DFT results

DFT (PBEsol) gives cubic ordered BaZr0.5Ti0.5O3 (Fm-3m) (remark: doubtful: the cell and its end members may not have kept one structure) a mixing enthalpy with respect to R3m BaTiO3 and R3m BaZrO3 of -1.228 meV per atom.